Computed values

When the gas-phase ligand exchange ScCp2Cl + SiH3N(CH3)2 → Sc(N(CH3)2)Cp2 + SiH3Cl is calculated with ωB97X-D3(BJ), the length of the new scandium–nitrogen bond in the first reaction product is 2.03 angstrom, the Mayer bond order of the new Sc-N bond in the first product is 0.92, the Hirshfeld charge of Sc in the first product is 0.46 e, the r(Si–Cl) for the bond formed in the second product is 2.05 angstrom, the Mayer bond order (MBO) of the newly formed Si–Cl bond in the second product is 1.13 and the q(Si) (Hirshfeld, second product) is 0.34 e.